First-principles data

With r²SCAN, we obtain for a Ga atom (neighbours O at 1.84, 1.86 and 1.96 Å; H at 1.57 Å; nearest metal In at 2.76 Å; 1.57 Å from the defect) at interstitial H (charge -1; as H on metal; nearest metals Ga at 1.6 Å, Ga at 2.5 Å, In at 2.7 Å, Ga at 3.2 Å and Ga at 3.8 Å) in low-density a-InGaZnO4 model with ρ = 5.24 g·cm⁻³ (remark: such values missed their lab check; a learned potential made the glass; usually not the lowest form at this charge) a ⁷¹Ga QCC (C_Q) of 25.8 MHz and an electric-field-gradient (EFG) asymmetry η of 0.33.